First-principles data

ordered CsRbCuP₀.₅As₀.₅ (space group Pm) by r2SCAN meta-GGA -> average of the 2 shortest interatomic distances from the Cu site 2.273 angstrom
Sr2Co3O3S2 (space group Pbam) by PET-OMat-S (machine-learned potential) (remark: not the ground state) -> cell volume per atom 15 Å³/atom
SbNS₂F₆ (space group C2/m), at 1 GPa by HSE06+D3 -> cell volume per atom 16 Å³/atom
Ni7Sb (space group Fm-3m) by PET-OMat-S (machine-learned potential) (remark: without LO-TO splitting) -> highest optical phonon frequency at Γ 303 cm-1
15R-zinc sulfide, +0.75% shear deformation between [1-100] and [11-20] by r2SCAN meta-GGA -> mean NN distance 2.332 angstrom, minimum distance from Zn to its nearest neighbors 2.331 angstrom, first-shell Zn bond distance (max.) 2.337 angstrom
Cu₂Fe₃ (space group R-3m) by MACE-MPA-0 (machine-learned potential) (remark: not the ground state) -> Hill-averaged shear modulus GH 25.49 GPa, Hill Young's modulus EH 71.20 GPa, single-crystal elastic constant C11 192.2 GPa, single-crystal elastic constant C12 93.34 GPa, single-crystal elastic constant C13 59.02 GPa, single-crystal elastic constant C33 225.2 GPa
strontium hexafluorozirconate (space group Fm-3m) by r2SCAN meta-GGA -> cell volume per atom 22 Å³/atom
LuAuSnS3 (space group Cmcm) by HSE06 hybrid DFT -> calculated band gap 1.3 eV
FrRb2VTe4 (space group I-42m), on the lattice of FrRb2TaTe4 by HSE06 hybrid DFT -> average electron effective mass 1.05 m0
ordered ZrIrIn₀.₅Al₀.₅ (space group P-6m2) by PET-OMAD-S (machine-learned potential) -> bulk modulus 161 GPa
Cs2Al2Se3S (space group Pm) by r2SCAN meta-GGA (remark: doubtful) -> harmonic mean of the directional hole effective masses 3.031 m0
BiUTe (space group P4/nmm), +1% biaxial strain parallel to (001) by DFT (PBEsol) -> a-axis length 4.387 angstrom, cell parameter along the c axis 8.882 angstrom, crystallographic density Dx 11.16 g cm⁻³, mean NN distance 3.117 angstrom, minimum distance from Te to its nearest neighbors 3.124 angstrom, first-shell Te bond distance (max.) 3.174 angstrom; vs experiment: unstrained BiUTe (ZrSiS type, P4/nmm): a = 4.434, c = 9.157 Å